Ag<sub>2</sub>ScGe (silver scandium germanide) (No. 123) by rVV10 -> enthalpy of formation -0.26 eV/atom
Rb<sub>2</sub>SnAs<sub>2</sub> (rubidium tin arsenide) (No. 72) by DFT-HSE06 -> enthalpy of formation -0.48 eV/atom
ordered CdS<sub>0.5</sub>Se<sub>0.5</sub> (No. 122) by PET-OMat-S (machine-learned potential) -> enthalpy of formation -0.63 eV/atom
GeSe<sub>6</sub>SiSn<sub>2</sub> (No. 146) by vdW-DF3-opt1 -> enthalpy of formation -0.22 eV/atom